Simulation summary

Task: estimate the GGA-PBEsol result for Y2Ag2Se3S in Cm, #8 (under 8 GPa pressure).
Answer: lowest optical-branch frequency at the BZ center (negative for an imaginary mode) 59.31 cm^-1, average high-frequency dielectric constant 10.02 and long-wavelength index of refraction (isotropic average) 3.165